{"formula": "H/GaN(0001)", "case": "reaction H* + H* → H2(g) (recombinative desorption) at two neighbouring top atoms (Sc-H and Ga-H), 3/4 ML H, 1.05 nm² supercell", "xc": "HSE06-D3(BJ)//r2SCAN+rVV10", "remark": "r2SCAN+rVV10 missed its lab check on barriers", "activation energy [eV]": 1.17, "barrier for the back reaction of the adsorbed products [eV]": 0.24, "energetic span δE, max(Ej − Ei) with state j after state i, desorption included [eV]": 1.23}
{"formula": "α-cristobalite SiO2(101) with 4.9 single silanols per nm²", "case": "reaction Ta-O-H* + Hf(NMe2)4 → Ta-O-Hf(NMe2)3* + HNMe2 (next cycle's ligand exchange; following O-H* + TaCl5 → O-TaCl4* + HCl and then O-TaCl4* + H2O → O-TaCl3(OH)* + HCl and then O-TaCl3(OH)* + H2O → O-TaCl2(OH)2* + HCl and then O-TaCl2(OH)2* + H2O → O-TaCl(OH)3* + HCl and then O-TaCl(OH)3* + H2O → O-Ta(OH)4* + HCl; the grafted Ta is bonded to one O and one OH of the surface), 1.63 nm² cell", "xc": "r2SCAN+rVV10", "remark": "this method missed its lab check on barriers; no saddle was found", "activation energy from the start of the reaction path [eV]": 0.00, "energetic span δE, max(Ej − Ei) with state j after state i, desorption included [eV]": 0.82}
{"formula": "Si0.5Ge0.5(100)-(2×1), with one F on each dimer atom", "case": "etch step F(g) → F (on its neighbour Si), with the surface's Si-Si parted (the first reaction of F• near the Ge-Si dimer bond of (*Ge)2(*SiF)GeF), 1.22 nm^2 surface supercell", "xc": "RPBE//r2SCAN+rVV10", "remark": "r2SCAN+rVV10 missed its lab check on barriers; a barrierless path may exist; a lower path may exist; another bond may react more easily; its electronic state is in doubt; one random arrangement of the alloy; semilocal DFT tends to lower or remove radicals' barriers; the etchant has already bound at the start; the saddle may be that of another motion", "activation energy from the initial state [eV]": 0.29, "transition-state energy relative to the separated reactants [eV]": -2.67}
{"formula": "clean GaP(110) surface", "case": "reaction Te (adatom) + P (top layer) → Te (top layer) + P (adatom) (an adatom's exchange into the top layer), periodic surface cell, 1.25 nm²", "xc": "HSE06-D3(BJ)//r2SCAN+rVV10", "remark": "not checked against measurements; a lower path may exist", "activation energy [eV]": 1.99, "reverse barrier [eV]": 1.14}